DFT results

We ran r²SCAN+rVV10 on the reaction OH(surface) + 1/2 Br2(g) → Br(surface) + 1/2 O2(g) + 1/2 H2(g) on OH/H-terminated GaN(10-10) (OH on every top Ga, H on every top N) with 2.0 OH nm⁻² exchanged for Br (0.99 nm² cell) (remark: not checked against measurements) and found that its mean reaction energy (from zero up to this coverage) is 1.30 eV.

When the reaction HF(g) → HF(surface, split or whole) on diamond(111), with one H on each top C atom, after adsorbing 2.3 HF per nm² (0.88 nm² cell) is calculated with (RPA+rSE)@PBEsol//r²SCAN+rVV10 (remark: r2SCAN+rVV10 missed its lab check on metals; a rebuilt layer, which a real surface needn't reach), the mean reaction energy (from zero up to this coverage) is 1.05 eV.

When the reaction OH(surface) + 1/2 Cl2(g) → Cl(surface) + 1/2 O2(g) + 1/2 H2(g) on Ge(100)-(2×1) with mixed OH/H termination (one OH and one H on every dimer, all OH on a common side of the row) in which 1.6 OH/nm² have been swapped for Cl (1.28 nm² cell) is calculated with r²SCAN+rVV10 (remark: this method missed its lab check on metals), the mean reaction energy (from zero up to this coverage) is 0.91 eV.